DFT results

Crystal & System & Method & Remark & Result \\
\hline
gallium dangling bond back-bonded to three N atoms with an Cl atom added, near the interface of SiO$_{2}$ on GaN(1$\bar{1}$00) & 0.6 Å into the GaN from interface 1 & HISS & one site in one model; the site was built around H, so may be tight; a lower structure may be missing; not checked against measurements & passivation reaction energy (negative if exothermic) exchanging atoms with Cl2 molecules (Fermi level at mid-gap of GaN) -0.60 eV; passivation reaction energy (negative if exothermic) from HCl, releasing 1/2 H2 (Fermi level at mid-gap of GaN) 0.42 eV \\
O vacancy with added Cl near the interface of amorphous HfO$_{2}$ on monolayer WSe$_{2}$ & 2.0 Å into the amorphous HfO2 from interface 1 & r2SCAN+rVV10 & one site in one model; the defect moves or rebonds away from this site; includes a wider rearrangement of the stack; a lower structure may be missing; not checked against measurements & passivation reaction energy (negative if exothermic) exchanging atoms with Cl2 molecules (Fermi level at mid-gap of monolayer WSe2) -3.45 eV; passivation reaction energy (negative if exothermic) from HCl, releasing 1/2 H2 (Fermi level at mid-gap of monolayer WSe2) -2.49 eV \\